According to r²SCAN+rVV10, Rb3Pt2Hg7 intermetallic [I4/mmm, no. 139] has a heat of formation of -0.2 eV/atom.

At the r2SCAN level, Er5GeS4 [I4/m, no. 87] shows a heat of formation of -2.1 eV/atom.